DFT results

Task: estimate the HSE12s result for orthorhombic In$_{2}$GaZnAu$_{4}$Ba$_{2}$ (space group C222, no. 21) (under biaxial strain of +2% in the (001) plane).
Answer: energy relative to the unstrained cell 1.993 meV/atom and mean in-plane stress, positive in tension 0.778 GPa

Q: What does PBEsol give for monoclinic PdRb$_{2}$AsP (space group P2$_{1}$/m, no. 11) (under biaxial strain of +2.4% in the (001) plane)?
A: The energy relative to the unstrained cell is 2.650 meV/atom and the mean in-plane stress, positive in tension is 0.579 GPa.